crystal & space group & case & method & result \\
\hline
Li5Au6Al & P2/m & (20-1) surface & DFT (r2SCAN) & work function 4.00 eV \\
rhombohedral CsGeCl3 & R3m & - & r2SCAN+rVV10 & volume 30.8 Å³ per atom \\
Ca$_2$HfSiO$_6$ & P2$_1$/c, No. 14 & (110) facet & DFT (r2SCAN) & surface energy 1.37 J/m² \\
RbBa$_2$HfTaO$_7$ & P4/mmm, No. 123 & - & DFT (r2SCAN) & shear modulus 58 GPa; Young's modulus 146 GPa \\
Pt2SnGe & Pmmn & - & DFT (r2SCAN) & bulk modulus 154 GPa \\
Ir2W3O12 & Cmm2 & - & DFT (r2SCAN) & net magnetic moment 0.00 μB per atom \\
TiGeO$_3$ & R-3, No. 148 & - & DFT (r2SCAN) & binding energy of a hydrogen-like acceptor 27.5 meV; orbital radius of a hydrogen-like acceptor 13.0 Å; static permittivity that screens a point charge 20.8 \\
In$_5$O$_5$(OH)Cl$_4$ & P2$_1$/m, No. 11 & - & G0W0@r2SCAN & computed band gap by G0W0 3.74 eV \\
In$_2$HfTe$_4$ & P-3m1, No. 164 & - & the study of doping limits (r2SCAN+rVV10, against HSE06's band edges) & p-type doping limit above the valence-band top -0.73 eV; n-type doping limit below the conduction-band bottom -1.28 eV \\
Zr$_3$Ta$_2$Si$_3$C & P6$_3$/mcm, No. 193 & (21-30) facet & DFT (r2SCAN) & work function 4.52 eV \\
KLiAgSbSeS$_3$ & P1, No. 1 & - & r2SCAN+rVV10 & computed band gap 1.49 eV \\
Ta$_3$S$_2$ & I4/mmm, No. 139 & - & r2SCAN+rVV10 & bulk modulus 82 GPa \\
AlWO$_4$ & C2/m, No. 12 & (100) facet & DFT (r2SCAN) & surface energy 1.72 J/m² \\
Ba$_2$Th$_3$O$_8$ & P-1, No. 2 & (201) facet & DFT (r2SCAN) & adsorption energy of whole H2 in r2SCAN -0.12 eV \\
Cs$_2$NaBiO$_3$ & P2$_1$3, No. 198 & - & hybrid DFT (HSE06) & volume 27.9 Å³ per atom \\
Y10Pt5Sb & P4/nbm & interstitial H & DFT (r2SCAN) & binding energy of one added H atom 1.19 eV; volume that one added H atom takes up 2.0 Å³; change of the cell's net moment with one H atom added -0.85 μB \\